Calculated properties

| Crystal | Symmetry | System | Method | Remark | Result |
|---|---|---|---|---|---|
| AlN | - | Y_Al–V_Al complex, charge -1, spin 1, about Cs symmetry, nucleus: Al with 4 N at 1.87 to 1.89 Å, 1.88 Å from the atom with the most spin, mean of 2 alike | HSE06 hybrid DFT | the sign means little, as η is near 1 | aluminum-27 nuclear quadrupole coupling eQV_zz/h 3.22 MHz; EFG asymmetry parameter η 0.99 |
| alpha-Al2O3 | R-3c | N_O–Zn_Al complex, charge 0, spin 1, about C1 symmetry, nucleus: Al with 5 O at 1.84 to 1.96 Å and 1 N at 1.94 Å, 1.94 Å from the atom with the most spin | r²SCAN on HSE06 geometries | - | aluminum-27 nuclear quadrupole coupling eQV_zz/h -2.86 MHz; N↑ − N↓ in the atom's Voronoi cell 0.004 electrons |